HSE06 hybrid DFT run on m-HfO2, vacancy-W pair (V_Hf–W_Hf), spin-polarized, total moment 2 μB at charge state +2 and 1 μB at charge state +1 (remark: the same atoms are lower as another defect; the pair isn't bound at some charges; the host also self-traps holes; such energies were too low in their lab check) finished: vertical photoionization energy for hole emission from charge state +2 = 2.56 eV
HISS run on cubic Y2O3 (Ia-3), interstitial O, net spin 0 μB at charge +2 and 1 μB at charge +1 (remark: the host also self-traps holes; such values missed their lab check) finished: vertical photoionization energy for hole emission from charge state +2 = 5.92 eV